| Crystal | Space group | System | Theory | Result | measured |
|---|---|---|---|---|---|
| orthorhombic Ge2TeSe | Pmc21 | start: r²SCAN | G0W0@r²SCAN | lowest direct QP gap from one-shot GW starting from r2SCAN 1.36 eV; ΔE_g (direct minus fundamental, G0W0 from r²SCAN) 0.10 eV | - |
| orthorhombic Na2CdSiS4 | Pmn21 | - | HSE06 | V/N 25 Å^3/atom | - |
| hexagonal LiZnSb | P63mc | - | r²SCAN+rVV10 | mass per unit volume 5.39 g cm⁻³; E_compound − E_competing phases -52 meV atom⁻¹; atomization energy per atom 2.47 eV atom⁻¹ | density 5.222 g/cm³ (GaGeLi type) |
| Y2PtTl | P4/mmm | - | r²SCAN | V/N 25 Å^3/atom | - |
| rhombohedral TlAu3Se2 | R-3m | - | r²SCAN+rVV10 | E_form -0.1 eV atom⁻¹ | - |
| cubic ThNH | F-43m | - | r²SCAN | V/N 15 Å^3/atom | - |
| trigonal Rb2Au3As2 | P-3m1 | - | r²SCAN+rVV10 | mass per unit volume 6.68 g cm⁻³; E_compound − E_competing phases 34 meV atom⁻¹; atomization energy per atom 3.14 eV atom⁻¹ | - |
| orthorhombic GdReB2 | Pnma | - | r²SCAN | magnetic moment 1.7 μ_B/atom | - |
| C15 TaV2 | - | - | r²SCAN | E_form -0.1 eV atom⁻¹ | - |
| hexagonal YZrAl3C4 | P63mc | - | r²SCAN | magnetic moment 0.0 μ_B/atom | - |
| monoclinic Mn3Be2N | C2/m | - | r²SCAN+rVV10 | V/N 11 Å^3/atom | - |
| pyrochlore Mn2Sc2O7 | - | - | r²SCAN+U | V/N 10 Å^3/atom | - |